Calculated properties

formula & system & method & remark & minimum segregation energy over all sites, relative to a substitutional site in bulk Mo (negative if bound) [eV] \\
\hline
S at the Σ19 symmetric tilt grain boundary of bcc Mo with boundary plane (116) and tilt axis [1-10] & area per solute atom of 0.61 nm² & DFT-r2SCAN & this method missed its lab check & -3.31 \\